Computed values

[HSE06@PBE] K2NiF4-type Ba2SnO4(001) slab, film thickness 13.2 Å: ionization energy = 5.00 eV
[rev-vdW-DF2] PdSeS (Pca21), neutral S vacancy, 24-atom cell, from the pure elements: formation energy = 1.84 eV
[PW91] gallium aluminum nitride GaAlN2 (P-4m2): electron effective mass = 0.25 electron masses
[GGA-PBEsol] ZrHfN2 (P4/mmm), (110) surface, 4.5 Å film: mean distance to the nearest neighbour = 2.195 Å, distance between the film's outermost nuclei = 2.347 Å, shortest distance between two atoms = 2.156 Å